Calculated properties

Compound & Symmetry & Method & Result & experimental value \\
\hline
inverse spinel magnesium thioindate & Imma & r2SCAN & shear modulus (isotropic average) 29.4 GPa; Young's modulus (isotropic average) 77.6 GPa; isotropic Poisson's ratio 0.320 & - \\
B1 hafnium(III) nitride & - & optB86b-vdW & shear modulus (isotropic average) 160 GPa; Young's modulus (isotropic average) 404 GPa; isotropic Poisson's ratio 0.264; C$_{11}$ 626 GPa; C$_{12}$ 114 GPa; C$_{13}$ 114 GPa & shear modulus 141 GPa (isotropic average), Young's modulus 411 GPa (rock salt), Poisson's ratio 0.25 (cubic), C11 679 GPa (rock salt), C12 119 GPa (rock salt) \\
bismuth silicon oxide & I23 & r2SCANh & shear modulus (isotropic average) 30.6 GPa; Young's modulus (isotropic average) 79.4 GPa; isotropic Poisson's ratio 0.295; C$_{11}$ 133 GPa; C$_{12}$ 30.7 GPa; C$_{13}$ 30.7 GPa & shear modulus 33 GPa, Young's modulus 84 GPa, Poisson's ratio 0.28, C11 129 GPa (sillenite), C12 30.2 GPa \\
rocksalt zirconium(IV) carbide & - & rev-vdW-DF2 & shear modulus (isotropic average) 167 GPa; Young's modulus (isotropic average) 403 GPa; isotropic Poisson's ratio 0.207; C$_{11}$ 484 GPa; C$_{12}$ 102 GPa; C$_{13}$ 102 GPa & shear modulus 172 GPa (single crystal, 298 K, carbon-deficient, C/Zr 0.94-0.89), Young's modulus 400 GPa (298 K), Poisson's ratio 0.196 (cubic, 293 K, polycrystal average from single-crystal data), C11 472 GPa (rock salt, single crystal), C12 98.7 GPa (single crystal, 298 K, carbon-deficient, ZrC0.89 to ZrC0.94) \\
trimanganese tetroxide & I4$_{1}$/amd & PBE & shear modulus (isotropic average) 41.9 GPa; Young's modulus (isotropic average) 112 GPa; isotropic Poisson's ratio 0.341; C$_{11}$ 236 GPa; C$_{12}$ 85.6 GPa; C$_{13}$ 85.3 GPa & - \\
perovskite strontium metagermanate & - & revPBE+D3 & shear modulus (isotropic average) 123 GPa; Young's modulus (isotropic average) 296 GPa; isotropic Poisson's ratio 0.202; C$_{11}$ 295 GPa; C$_{12}$ 101 GPa; C$_{13}$ 101 GPa & - \\
Zr$_{2}$InC MAX phase & - & RPBE & shear modulus (isotropic average) 80.1 GPa; Young's modulus (isotropic average) 194 GPa; isotropic Poisson's ratio 0.211; C$_{11}$ 240 GPa; C$_{12}$ 58.0 GPa; C$_{13}$ 52.1 GPa & - \\
kagome metal CsTi$_{3}$Bi$_{5}$ & - & PBE+D3 & shear modulus (isotropic average) 18.6 GPa; Young's modulus (isotropic average) 46.9 GPa; isotropic Poisson's ratio 0.260; C$_{11}$ 92.2 GPa; C$_{12}$ 39.9 GPa; C$_{13}$ 15.6 GPa & - \\